DFT-HSE06 predicts that the H interstitial in LiAsF6 [R-3, no. 148] has a transition level ε(0/+) measured from the VBM of 5.70 eV, a transition level ε(0/+) measured down from the CBM of 2.68 eV, a transition level ε(-/0) measured from the VBM of 5.98 eV and a transition level ε(-/0) measured down from the CBM of 2.40 eV. DFT-r2SCAN predicts that Sb diffusing interstitially in BN [F-43m, no. 216] (zinc-blende, charge state +3) (remark: r2SCAN's barrier changed by -0.38 eV from the smaller supercell to the larger, so it may not be converged in the cell's size) has an energy barrier for three-dimensional migration of 6.19 eV. r2SCAN on a learned potential's paths predicts that vacancy-mediated Ag self-diffusion in Ag2GeS3 [Cmc2_1, no. 36] (ion charge: 1, path: the easiest) has a migration energy of 0.30 eV. r2SCAN with HSE06 band edges predicts that a vacant Na site in Na2HfSi2O7 [P-1, no. 2] (site 2i at 0.24 0.39 0.11, in the growth that favours it most) (remark: further charges may be stable) has a midgap formation energy of -0.30 eV. DFT-r2SCAN predicts that Mn diffusing interstitially in GaAs (zinc-blende, charge state +1, unpaired electrons: 4) has a migration barrier in all three dimensions of 0.32 eV. r2SCAN+rVV10 with HSE06 band edges predicts that a N-on-Se substitution in ordered CdTe0.5Se0.5 [P-4m2, no. 115] (in the growth that favours it most) has a formation energy at the VBM for charge state +1 of 3.99 eV, a formation energy at the VBM for charge state 0 of 3.52 eV and a formation energy at the VBM for charge state -1 of 3.58 eV. DFT-HSE06 gives a P substitutional adjacent to a Si substitutional in cubic diamond (C) (remark: the host may rearrange around P_C–Si_C(-3)) a transition level ε(3-/-) measured from the VBM of 5.11 eV and a transition level ε(3-/-) measured down from the CBM of 0.20 eV. r2SCAN with HSE06 band edges predicts that a P-on-Si substitution in Be2SnSiAs4 [I-4, no. 82] (remark: further charges may be stable) has a number of unpaired electrons (q = +1) of 0.00 and a number of unpaired electrons (q = 0) of 1.